Calculated properties

DFT (r2SCAN) gives Sc₅GeSeS₄ [C2/m, #12] (ε_biax = +3.6% in the (010) plane, all other strains zero) a density of states N(E) averaged over approximately E_F ± 0.4 eV of 0.252 states/eV per atom, an E_strain of 29.35 meV atom⁻¹ and a mean in-plane stress σ_∥ (positive = tensile) of 5.854 GPa.